First-principles data

PET-OMat-S (machine-learned potential) predicts that HfVSi2O7 (C2) (at 3 GPa) (remark: without LO-TO splitting) has a highest Γ-point phonon frequency of 1166 1/cm.